Simulation summary

SiH2Cl2 adsorbed on bare Cu(100), coverage 0.99 per nm², intact by r2SCAN+rVV10 (remark: this method missed its lab check; at best metastable, as a reacted form is lower in r2SCAN+rVV10) → E_ads (negative for stable adsorption) -1.02 eV